* Al replacing Si near the interface of Si4O5N2 on Si(001), 1.5 Å into the amorphous Si4O5N2 from interface 2, at a site bonded to 1 N + 3 O, Fermi level at the VBM of Si, against fcc Al and Si: HISS (remark: one site in one model; a hybrid's energy for a metal is a doubtful reference; not checked against measurements) defect formation energy in charge state -1 0.94 eV
* CH3CC(ads) on CoSi2(110) with Co/Si termination: r²SCAN+rVV10//rev-vdW-DF2 (remark: the same calculation in rev-vdW-DF2 missed its lab check) formation energy referenced to gas-phase CH4 and H2 3.73 eV
* single F-for-O substitution in an amorphous oxide with cation composition In:Ga:Zn = 1:3:2, parent site O, CN = 4: Ga 1.89 Å, Zn 1.99 Å, Zn 1.99 Å, Zn 2.00 Å, Fermi level: CBM, references: ½F2, ½O2: DFT-r2SCAN (remark: a learned potential made the glass; not checked against measurements; one site in one model) formation energy in charge state +1 -0.95 eV
* CNH adsorbed on the Al/Cu-terminated (101) surface of θ-CuAl2: r²SCAN+rVV10//rev-vdW-DF2 (remark: the same calculation in rev-vdW-DF2 missed its lab check) formation energy relative to CH4(g), NH3(g) and H2(g) 2.46 eV